Q: What does PBEsol give for CsSnClI2 (No. 47)?
A: The direction-averaged hole mass mh (harmonic mean) is 0.328 m_0.

Task: estimate the PBE+D3(BJ) result for an ultrathin sheet of PtO2 (parallel-stacked bilayer with O directly above non-interfacial O).
Answer: CBM depth below vacuum 5.45 eV

Task: estimate the PBEsol+D3(BJ) result for an ultrathin sheet of SnZnTe2 (bilayer, one layer rotated by 180°, Te at the hollow site) (remark: doubtful).
Answer: ionization energy 5.62 eV

Task: estimate the r2SCAN result for ZrTiSi2 (P21/m).
Answer: E_f -0.86 eV per atom

Q: What does GLLB-SC give for PbBr2 (P42/mnm) (remark: doubtful)?
A: The effective mass of electrons is 0.39 m_0.

Q: What does PBE give for Ti4Ag2LiCu (No. 99) (superlattice period 2 + 2)?
A: The density of electronic states g(E) within roughly 0.4 eV on either side of the Fermi level is 0.624 states/eV per atom.

Task: estimate the LDA result for an ultrathin sheet of TaSe2 (bilayer, 0° twist, Se at the hollow site).
Answer: density of electronic states g(E) within roughly 0.2 eV on either side of the Fermi level 0.801 states/eV per atom

Task: estimate the rev-vdW-DF2 result for a sheet of MoTe2 (two layers, turned 180°, Te over Te).
Answer: bilayer E_bind per unit area 0.213 J/m2

Task: estimate the r2SCAN result for HfZrTi2Si2Ge2 (No. 6) (superlattice period 1 + 1).
Answer: E_f -0.78 eV per atom

Task: estimate the RPBE result for EuCd2SbAs (P-3m1) (2 + 2 superlattice).
Answer: largest single-site spin moment (m_max) 6.988 Bohr magnetons

Q: What does r2SCAN give for TaVNb2As2P2 (No. 25) (superlattice period 1 + 1)?
A: The calculated bandgap energy is 0.00 eV.

Q: What does PBE give for MgFeS2O8 (No. 12) (superlattice period 1 + 1)?
A: The mean bond length at the Fe site for 6-fold coordination is 2.172 angstrom and the mean bond length at the Mg site for 6-fold coordination is 2.113 angstrom.

Task: estimate the PBE result for InAlGaN3 (No. 25) (superlattice period 2 + 2).
Answer: mean bond length at the Al site for 4-fold coordination 1.923 angstrom

Task: estimate the LDA result for Ni2GeAl (No. 123).
Answer: density of electronic states g(E) within roughly 0.4 eV on either side of the Fermi level 0.385 states/eV per atom

Q: What does PBEsol give for LiAgGa2O4 (No. 156) (superlattice period 2 + 2)?
A: The E_f is -1.45 eV per atom.

Task: estimate the PBE result for ZrCrN2 (No. 123).
Answer: average volume per atom 10.9 Å^3/atom